| compound | space group | system | functional | remark | result |
|---|---|---|---|---|---|
| excess Co atom in non-crystalline SrTiO₃ | - | EF = E_CBM − Eg/2 | r2SCAN+rVV10 on r2SCAN geometries | not checked against measurements; a learned potential made the glass | equilibrium charge state 2 e |
| extra W atom in phosphosilicate glass with one P to eight Si | - | EF = E_CBM − Eg/2 | HSE06 on r2SCAN geometries | not checked against measurements; the glass is a bond-switching model; no lower charge was tried | equilibrium charge state 0.00 e |
| extra Rh atom in organosilicate glass (SiCOH) with one methyl group to three Si | - | EF = E_CBM − Eg/2 | PBEsol on r2SCAN geometries | not checked against measurements; the glass is a bond-switching model | equilibrium charge state 0.00 e |
| one Y atom inserted into a silicon-rich a-SiN:H network containing 13% hydrogen | - | EF = E_CBM − Eg/2 | r2SCAN+rVV10 on r2SCAN geometries | not checked against measurements; the glass is a bond-switching model | equilibrium charge state 1 e |
| GaP | F-43m | Si on Ga's site at the P core of the Lomer edge dislocation, Burgers vector 1/2⟨110⟩, line along ⟨110⟩, glide plane (001), core structure: 5/7 ring, one defect per 15.4 Å of line | HSE06 on r2SCAN geometries | not checked against measurements; the crystal between the cell's cores is strongly sheared | ground-state charge of the core-segregated defect with EF at the middle of the band gap 1 e; ground-state charge of the defect in bulk material away from the dislocation, EF at the middle of the band gap 1 e |
| gallium arsenide | F-43m, No. 216 | Ga-site Mn impurity at the Lomer edge dislocation with As core, Burgers vector 1/2⟨110⟩, line along ⟨110⟩, glide plane (001), core structure: 5/7 ring, one defect per 16.0 Å of line | HSE06 on r2SCAN geometries | not checked against measurements; the crystal between the cell's cores is strongly sheared | ground-state charge of the core-segregated defect, Fermi level 47% of the gap above the valence band edge -1 e; lowest-formation-energy charge state in the bulk crystal, EF − EV = 47% of Eg -1 e; Fermi level above the bulk VBM at which the defect in the bulk changes between charge states 0 and -1 0.09 eV |
| indium phosphide | F-43m, No. 216 | In-site Cu in the core of the 90° In-core Shockley partial, Burgers vector 1/6⟨112⟩, line along ⟨110⟩, glide plane (111), core structure: glide set, with the double-period reconstruction, one defect per 16.7 Å of line | HSE06 on r2SCAN geometries | not checked against measurements | ground-state charge of the core-segregated defect, Fermi level 64% of the gap above the valence band edge 0.00 e; lowest-formation-energy charge state in the bulk crystal, EF − EV = 64% of Eg -2 e; +2/0 charge-state transition energy at the dislocation core, referenced to the bulk valence band edge 0.85 eV; Fermi level above the bulk VBM at which the defect in the bulk changes between charge states 0 and -1 0.21 eV; Fermi level above the bulk VBM at which the defect in the bulk changes between charge states -1 and -2 0.65 eV |
| additional nickel atom in an amorphous SiOCN matrix containing 11% hydrogen | - | EF = E_CBM − Eg/2 | r2SCAN+rVV10 on r2SCAN geometries | not checked against measurements; the glass is a bond-switching model | equilibrium charge state 0.00 e |
| additional tin atom in an amorphous SiOCN matrix containing 11% hydrogen | - | EF = E_CBM − Eg/2 | DFT-r2SCAN | not checked against measurements; the glass is a bond-switching model; no lower charge was tried | equilibrium charge state 0.00 e |
| SiC | P63mc | Ge on Si's site at the C core of the basal 90° Shockley partial, 4H polytype, Burgers vector 1/3⟨1-100⟩, line along ⟨11-20⟩, glide plane (0001), core structure: glide set, with the single-period reconstruction, one defect per 12.3 Å of line | HSE06 on r2SCAN geometries | not checked against measurements | ground-state charge of the core-segregated defect with EF at the middle of the band gap 0.00 e; ground-state charge of the defect in bulk material away from the dislocation, EF at the middle of the band gap 0.00 e |
| excess Ni atom in non-crystalline GeSe | - | EF = E_CBM − Eg/2 | DFT-r2SCAN | not checked against measurements; a learned potential made the glass | equilibrium charge state 0.00 e |
| an extra Ti atom in amorphous Ga2O3 | - | Fermi level at mid-gap | DD-PBE0 on r2SCAN geometries | not checked against measurements; a learned potential made the glass | equilibrium charge state 4 e |
| ZnO | P63mc | Hg on Zn's site at the threading screw (c-type) dislocation, Burgers vector [0001], line along [0001], lowest core structure found, one defect per 10.4 Å of line | HSE06 on r2SCAN geometries | not checked against measurements | ground-state charge of the core-segregated defect with EF at the middle of the band gap 0.00 e; ground-state charge of the defect in bulk material away from the dislocation, EF at the middle of the band gap 0.00 e; +2/+1 charge-state transition energy at the dislocation core, referenced to the bulk valence band edge 0.48 eV; +1/0 charge-state transition energy at the dislocation core, referenced to the bulk valence band edge 0.59 eV |
| additional antimony atom in an amorphous SiBCN matrix containing 8% hydrogen | - | EF = E_CBM − Eg/2 | HSE06 on r2SCAN geometries | not checked against measurements; the glass is a bond-switching model; the guest binds to a flaw of the glass in some cells; an electronic state is unsure | equilibrium charge state 0.00 e |
| an extra Ag atom in hydrogenated amorphous silicon carbonitride (SiCN:H) with 21% H | - | Fermi level at mid-gap | HSE06 on r2SCAN geometries | not checked against measurements; the glass is a bond-switching model; no lower charge was tried; the guest binds to a flaw of the glass in some cells | equilibrium charge state 1 e |
| excess Ni atom in non-crystalline Zn₂SiO₄ | - | EF = E_CBM − Eg/2 | r2SCAN+rVV10 on r2SCAN geometries | not checked against measurements; a learned potential made the glass | equilibrium charge state 2 e |
| GaN | P63mc | As on N's site at the threading edge (a-type) dislocation, Burgers vector 1/3⟨11-20⟩, line along [0001], glide plane (1-100), core structure: 8 ring, one defect per 10.4 Å of line | HSE06 on r2SCAN geometries | not checked against measurements | ground-state charge of the core-segregated defect with EF at the middle of the band gap 0.00 e; ground-state charge of the defect in bulk material away from the dislocation, EF at the middle of the band gap 0.00 e; +2/0 charge-state transition energy at the dislocation core, referenced to the bulk valence band edge 1.52 eV; 0/-2 charge-state transition energy at the dislocation core, referenced to the bulk valence band edge 2.51 eV; Fermi level above the bulk VBM at which the defect in the bulk changes between charge states +1 and 0 0.36 eV |
| an extra Mg atom in amorphous Ta3N5 | - | Fermi level at mid-gap | HSE06 on r2SCAN geometries | not checked against measurements; a learned potential made the glass | equilibrium charge state 2 e |
| interstitial Ni atom in normal-density a-SiO₂ generated by bond switching | - | EF = E_CBM − Eg/2 | r2SCAN+rVV10 on r2SCAN geometries | not checked against measurements; the glass is a bond-switching model | equilibrium charge state 1 e |
| excess Zn atom in non-crystalline Y₂O₃ | - | EF = E_CBM − Eg/2 | DFT-r2SCAN | not checked against measurements; a learned potential made the glass | equilibrium charge state 2 e |
| Ti interstitial in carbon-doped oxide (SiCOH) with CH3:Si = 2:3 | - | EF = E_CBM − Eg/2 | HSE06 on r2SCAN geometries | not checked against measurements; the glass is a bond-switching model; a higher charge may be more stable | equilibrium charge state 1 e |
| aluminum arsenide | F-43m, No. 216 | Al-site Si in the core of the 90° Al-core Shockley partial, Burgers vector 1/6⟨112⟩, line along ⟨110⟩, glide plane (111), core structure: glide set, with the double-period reconstruction, one defect per 16.1 Å of line | HSE06 on r2SCAN geometries | not checked against measurements | ground-state charge of the core-segregated defect with EF at the middle of the band gap 1 e; ground-state charge of the defect in bulk material away from the dislocation, EF at the middle of the band gap 1 e |
| additional silver atom in an amorphous SiOCN matrix containing 11% hydrogen | - | EF = E_CBM − Eg/2 | PBEsol on r2SCAN geometries | not checked against measurements; the glass is a bond-switching model | equilibrium charge state 1 e |
| Si | Fd-3m | Pt on Si's site at the perfect screw dislocation, Burgers vector 1/2⟨110⟩, line along ⟨110⟩, core structure: glide set, reconstructed with a double period, one defect per 15.4 Å of line | HSE06 on r2SCAN geometries | not checked against measurements | ground-state charge of the core-segregated defect with EF at the middle of the band gap 0.00 e; ground-state charge of the defect in bulk material away from the dislocation, EF at the middle of the band gap 0.00 e; Fermi level above the bulk VBM at which the defect in the bulk changes between charge states +2 and +1 0.07 eV; Fermi level above the bulk VBM at which the defect in the bulk changes between charge states +1 and 0 0.35 eV; Fermi level above the bulk VBM at which the defect in the bulk changes between charge states 0 and -1 0.88 eV |
| germanium | Fd-3m, No. 227 | Lomer edge dislocation with an Ge interstitial, Burgers vector 1/2⟨110⟩, line along ⟨110⟩, glide plane (001), core structure: 5/7 ring, one defect per 16.1 Å of line | HSE06 on r2SCAN geometries | not checked against measurements; an electronic state is unsure; the crystal between the cell's cores is strongly sheared | ground-state charge of the core-segregated defect, Fermi level 12% of the gap above the valence band edge 0.00 e; lowest-formation-energy charge state in the bulk crystal, EF − EV = 12% of Eg 2 e; Fermi level above the bulk VBM at which the defect in the bulk changes between charge states +2 and 0 0.34 eV |
| excess Rh atom in non-crystalline Ta₃N₅ | - | EF = E_CBM − Eg/2 | DFT-r2SCAN | not checked against measurements; a learned potential made the glass | equilibrium charge state 3 e |
| one Ir atom inserted into a silicon-rich a-SiN:H network containing 13% hydrogen | - | EF = E_CBM − Eg/2 | DD-PBE0 on r2SCAN geometries | not checked against measurements; the glass is a bond-switching model; no lower charge was tried | equilibrium charge state -1 e |
| an extra Rh atom in amorphous As2Se3 | - | Fermi level at mid-gap | HSE06 on r2SCAN geometries | the same calculation in r2SCAN missed its lab check; a learned potential made the glass; no lower charge was tried; the guest binds to a flaw of the glass in some cells | equilibrium charge state -1 e |
| excess Zr atom in non-crystalline InGaZnO₄ | - | EF = E_CBM − Eg/2 | r2SCAN+rVV10 on r2SCAN geometries | not checked against measurements; a learned potential made the glass; the cell was lower at charge +3, which isn't counted | equilibrium charge state 4 e |
| carbon | Fd-3m, No. 227 | O dopant at an C lattice site, 1/2⟨110⟩{001} Lomer edge dislocation,, Burgers vector 1/2⟨110⟩, line along ⟨110⟩, glide plane (001), core structure: 5/7 ring, one defect per 10.1 Å of line | HSE06 on r2SCAN geometries | not checked against measurements; the crystal between the cell's cores is strongly sheared | ground-state charge of the core-segregated defect with EF at the middle of the band gap 0.00 e; ground-state charge of the defect in bulk material away from the dislocation, EF at the middle of the band gap 0.00 e; +2/+1 charge-state transition energy at the dislocation core, referenced to the bulk valence band edge 0.34 eV; +1/0 charge-state transition energy at the dislocation core, referenced to the bulk valence band edge 0.78 eV; 0/-1 charge-state transition energy at the dislocation core, referenced to the bulk valence band edge 3.31 eV; -1/-2 charge-state transition energy at the dislocation core, referenced to the bulk valence band edge 4.00 eV |
| aluminum antimonide | F-43m, No. 216 | Sb vacancy at the Sb-core 30° Shockley partial, Burgers vector 1/6⟨112⟩, line along ⟨110⟩, glide plane (111), core structure: glide set, with its core atoms paired along the line, one defect per 17.5 Å of line | HSE06 on r2SCAN geometries | not checked against measurements | ground-state charge of the core-segregated defect with EF at the middle of the band gap -1 e; ground-state charge of the defect in bulk material away from the dislocation, EF at the middle of the band gap -1 e; Fermi level above the bulk VBM at which the defect in the bulk changes between charge states +3 and +1 0.14 eV; Fermi level above the bulk VBM at which the defect in the bulk changes between charge states +1 and -1 0.70 eV; Fermi level above the bulk VBM at which the defect in the bulk changes between charge states -1 and -3 1.17 eV |
| additional iridium atom in an amorphous SiOCN matrix containing 11% hydrogen | - | EF = E_CBM − Eg/2 | DD-PBE0 on r2SCAN geometries | not checked against measurements; the glass is a bond-switching model | equilibrium charge state 0.00 e |